First-principles data

Q: What does r2SCAN+rVV10 give for the Pm$\bar{3}$m TmIn$_{3}$(110)/I4/m Zr$_{5}$Te$_{4}$(110) interface, coincidence cell 3?
A: The work per unit area to separate the interface into two free surfaces is 1.09 J/m2, the closest atomic contact across the interface is 2.90 Å and the Φ(TmIn$_{3}$) − Φ(Zr$_{5}$Te$_{4}$) is 0.0373 eV.